{"compound": "a-HfO2 (6.7 OH/nm²)", "system": "reaction O-[C4H12NSi]* + HfCp(NMe2)3 → O-Hf(C5H5)(NMe2)2* + [C4H12NSi]NMe2 (HfCp(NMe2)3 = (cyclopentadienyl)tris(dimethylamido)hafnium) at a full inhibitor layer of bis(dimethylamino)dimethylsilane (bound by SiMe2(NMe2)2 + H* → SiC4H12N* + C2H7N; 1.7 per nm²), 1.19 nm² cell, gas at 10 Pa", "method": "transition-state theory on optB88-vdW//r2SCAN+rVV10", "remark": "not checked against measurements; a higher saddle may lie on the way; an unconfirmed saddle; one patch of a glass that a learned potential made; other bonds change too; with estimated vibrations", "log10 of net reaction events per site per second at 150 °C, disregarding competing reactions": -20.5, "log10 of net reaction events per site per second at 250 °C, disregarding competing reactions": -17.9, "log10 of net reaction events per site per second at 350 °C, disregarding competing reactions": -16.2}